Simulation summary

- Nb5Ir [#65]: DFT-r2SCAN field gradient Vzz (Ir) 8.49 ×10²¹ V/m², field gradient's asymmetry (Ir) 0.73, quadrupole coupling size (Ir) 168 MHz, highest NQR line (Ir) 91.0 MHz
- Ca3BCNCl2 [#62]: DFT-r2SCAN hole polaron mass 6.5 m_e
- NaIrIn5 [P4/mmm]: DFT-r2SCAN quadrupole coupling size (Ir) 43.3 MHz, highest NQR line (Ir) 21.7 MHz
- BaPdAuGe2 [#129]: DFT-r2SCAN quadrupole coupling size (Pd) 5.25 MHz, highest NQR line (Pd) 1.57 MHz, field gradient Vzz (Au) 2.80 ×10²¹ V/m², field gradient's asymmetry (Au) 0.00, quadrupole coupling size (Au) 37.1 MHz, highest NQR line (Au) 18.5 MHz